interstitial Mg atom in amorphous SiOC with 9% C and no H, charge 0, mean over cells' lowest sites / DFT (r2SCAN) (remark: not checked against measurements; the glass is a bond-switching model) / solution energy relative to bulk Mg -0.52 eV / dissolution energy with respect to a free Mg atom -2.23 eV
an extra Rh atom in organosilicate glass (SiCOH) with CH2 as a quarter of its bridges, charge +3, Fermi level at mid-gap, mean over cells' lowest sites / DD-PBE0 on r2SCAN geometries (remark: not checked against measurements; the glass is a bond-switching model) / dissolution energy with respect to a free Rh atom 5.79 eV